First-principles data

NiAs-type IrSn, ε_biax = +0.5% in the (11-20) plane
functional: DFT-PBEsol
remark: without LO-TO splitting
highest-frequency Γ mode without LO–TO splitting: 175 cm^-1